DFT results

1. NbWS2Se2 (space group P-6m2): LDA density of states within about 0.4 eV of the Fermi level 0.402 states/eV per atom
2. CoNi$_{3}$Si$_{4}$ (space group Pmn2$_{1}$, no. 31): PBEsol density of states within about 0.4 eV of the Fermi level 0.287 states/eV per atom